Simulation summary

Formula; Functional; ΔS_rxn at 298 K and 1 bar [J/(mol K)]; ΔZPE of reaction [kJ mol⁻¹]
the gas-phase abstraction Pt(CH3)2(CO)2 + Cl → Pt(CH2)(CH3)(CO)2 + HCl; ωB97X-D3(BJ); 20.9; -16.4